[r2SCAN+rVV10] Rb2HOBr (P21/m): volume per atom = 25.5 Å3/atom
[PBEsol] Ti6Al2O (Fm-3m), W substituting for Ti, 1 in 24: computed ε(lowest unoccupied) − ε(highest occupied) = 0.000 eV
[LDA] Ti2V2Mn (I4/mmm): average DOS within approximately ±0.2 eV of the Fermi level = 1.223 states/eV per atom
[PBEsol] BaCu2O2 (I41/amd), rhenium at the copper position (Re_{Cu}), 12.5% Re-doped: computed largest spacing between adjacent energy levels near the Fermi level = 0.354 eV, computed ε(lowest unoccupied) − ε(highest occupied) = 0.354 eV
[SCAN+rVV10] SrCa2Ga2 (I4/mmm), (100) slab, 14.5 Å thick film: computed bandgap energy = 0.00 eV
[SG4] Tl2Te3 (C2/c), (010) surface, 12.9 Å film: VBM depth below vacuum = 4.50 eV
[r²SCAN] Au6Sn2Bi (C2/c), (001) slab, 14.0 Å thick film: WF = 4.30 eV
[HSE06] ordered Ba0.5Sr0.5Au2 (Immm), (100) slab, 7.1 Å thick film: average DOS within approximately ±0.2 eV of the Fermi level = 0.249 states/eV per atom
[BEEF-vdW] 6R-TaS2 (R3m): average DOS within approximately ±0.4 eV of the Fermi level = 0.545 states/eV per atom
[r2SCAN+D3(BJ)] Zr4S5SeTe2 (Pm), arsenic at the sulfur position (As_{S}) (site 5 of 5), site fraction 1/15: average DOS within approximately ±0.4 eV of the Fermi level = 0.147 states/eV per atom
[HSE06] MgIn8 (I4/mmm), (001) slab, 7.3 Å thick film: VBM depth below vacuum = 4.14 eV
[r²SCAN] Sc2C3N6 (R-3c), boron at the carbon position (B_{C}), site fraction 1/12: total spin magnetic moment of the cell = 1 Bohr magnetons, max. atomic spin moment ms = 0.238 Bohr magnetons
[PBEsol] 8H-ZnS, bismuth at the sulfur position (Bi_{S}) (site 1 of 4), site fraction 1/32: ΔE_sub = 3.66 eV
[AM05] A15 Ta3Pt: average DOS within approximately ±0.4 eV of the Fermi level = 0.980 states/eV per atom
[HSE06] Ba2SiTe4 (P21/m): polycrystalline shear modulus in the Voigt-Reuss-Hill approximation = 9.62 GPa, Young's modulus (Voigt–Reuss–Hill average) = 25.17 GPa, Poisson's ratio (Voigt–Reuss–Hill average) = 0.308, longitudinal sound speed in the polycrystalline material = 2.616 km s⁻¹, vt (polycrystal) = 1.377 km s⁻¹, Debye temperature from elastic constants = 136.3 K
[rVV10] Sr2In3Bi2 (C2/m), (110) slab, 9.5 Å thick film: average DOS within approximately ±0.2 eV of the Fermi level = 0.454 states/eV per atom